Calculated properties

formula, symmetry, theory, result
trigonal LiPdCd intermetallic, P3m1, r²SCAN, imaginary dielectric function ε_2 (interband only) at 3 eV 8.7; imaginary dielectric function ε_2 (interband only) at 5 eV 3.4
B2 TiPt, -, r²SCAN, imaginary dielectric function ε_2 (interband only) at 0.5 eV 79; imaginary dielectric function ε_2 (interband only) at 0.75 eV 57; imaginary dielectric function ε_2 (interband only) at 1 eV 31; imaginary dielectric function ε_2 (interband only) at 1.25 eV 16; imaginary dielectric function ε_2 (interband only) at 1.5 eV 7.0; imaginary dielectric function ε_2 (interband only) at 2 eV 4.8
tetragonal magnesium palladium telluride (MgPd2Te), P4/mmm, r²SCAN, imaginary dielectric function ε_2 (interband only) at 0.5 eV 30; imaginary dielectric function ε_2 (interband only) at 0.75 eV 14; imaginary dielectric function ε_2 (interband only) at 1 eV 10; imaginary dielectric function ε_2 (interband only) at 1.25 eV 9.8; imaginary dielectric function ε_2 (interband only) at 1.5 eV 11; imaginary dielectric function ε_2 (interband only) at 2 eV 10
cubic MgPdPtGa intermetallic, F-43m, r²SCAN, imaginary dielectric function ε_2 (interband only) at 0.5 eV 55; imaginary dielectric function ε_2 (interband only) at 0.75 eV 21; imaginary dielectric function ε_2 (interband only) at 1 eV 7.4; imaginary dielectric function ε_2 (interband only) at 1.25 eV 3.9; imaginary dielectric function ε_2 (interband only) at 1.5 eV 3.6; imaginary dielectric function ε_2 (interband only) at 2 eV 5.2
AgMnSe2, P-3m1, r²SCAN, imaginary dielectric function ε_2 (interband only) at 3 eV 7.4; imaginary dielectric function ε_2 (interband only) at 5 eV 5.2
trigonal BaMgAu2Al2 intermetallic, P-3m1, r²SCAN, imaginary dielectric function ε_2 (interband only) at 0.5 eV 15; imaginary dielectric function ε_2 (interband only) at 0.75 eV 26; imaginary dielectric function ε_2 (interband only) at 1 eV 25; imaginary dielectric function ε_2 (interband only) at 1.25 eV 14; imaginary dielectric function ε_2 (interband only) at 1.5 eV 18; imaginary dielectric function ε_2 (interband only) at 2 eV 14
cubic SrCaAuSn intermetallic, F-43m, r²SCAN, imaginary dielectric function ε_2 (interband only) at 0.5 eV 59; imaginary dielectric function ε_2 (interband only) at 0.75 eV 13; imaginary dielectric function ε_2 (interband only) at 1 eV 7.3; imaginary dielectric function ε_2 (interband only) at 1.25 eV 12; imaginary dielectric function ε_2 (interband only) at 1.5 eV 23; imaginary dielectric function ε_2 (interband only) at 2 eV 12
cubic Ni2MnIn intermetallic, Fm-3m, r²SCAN, imaginary dielectric function ε_2 (interband only) at 0.5 eV 7.1; imaginary dielectric function ε_2 (interband only) at 0.75 eV 8.3; imaginary dielectric function ε_2 (interband only) at 1 eV 13; imaginary dielectric function ε_2 (interband only) at 1.25 eV 8.0; imaginary dielectric function ε_2 (interband only) at 1.5 eV 10; imaginary dielectric function ε_2 (interband only) at 2 eV 13
orthorhombic BaAg3Ga intermetallic, Imma, r²SCAN, imaginary dielectric function ε_2 (interband only) at 3 eV 7.5; imaginary dielectric function ε_2 (interband only) at 5 eV 4.0
tetragonal NiPd4 intermetallic, I4/mmm, r²SCAN, imaginary dielectric function ε_2 (interband only) at 3 eV 9.4; imaginary dielectric function ε_2 (interband only) at 5 eV 5.1
tetragonal AgTeSe2, P4/mmm, r2SCAN+rVV10, imaginary dielectric function ε_2 (interband only) at 3 eV 2.4; imaginary dielectric function ε_2 (interband only) at 5 eV 4.7
monoclinic yttrium iridium germanide (Y2Ir2Ge), C2/c, r²SCAN, imaginary dielectric function ε_2 (interband only) at 0.5 eV 61; imaginary dielectric function ε_2 (interband only) at 0.75 eV 42; imaginary dielectric function ε_2 (interband only) at 1 eV 32; imaginary dielectric function ε_2 (interband only) at 1.25 eV 25; imaginary dielectric function ε_2 (interband only) at 1.5 eV 21; imaginary dielectric function ε_2 (interband only) at 2 eV 15
Sr3Hg2Sb4, C2/m, r2SCAN+rVV10, imaginary dielectric function ε_2 (interband only) at 3 eV 16; imaginary dielectric function ε_2 (interband only) at 5 eV 6.7
orthorhombic yttrium nickel arsenide (YNi4As), Cmmm, r²SCAN, imaginary dielectric function ε_2 (interband only) at 3 eV 8.8; imaginary dielectric function ε_2 (interband only) at 5 eV 6.3
tetragonal CaCo2Ga2 intermetallic, I4/mmm, r²SCAN, imaginary dielectric function ε_2 (interband only) at 0.5 eV 36; imaginary dielectric function ε_2 (interband only) at 0.75 eV 47; imaginary dielectric function ε_2 (interband only) at 1 eV 30; imaginary dielectric function ε_2 (interband only) at 1.25 eV 41; imaginary dielectric function ε_2 (interband only) at 1.5 eV 35; imaginary dielectric function ε_2 (interband only) at 2 eV 17
monoclinic Ca4Rh2Zn3 intermetallic, C2/m, r²SCAN, imaginary dielectric function ε_2 (interband only) at 3 eV 7.3; imaginary dielectric function ε_2 (interband only) at 5 eV 3.8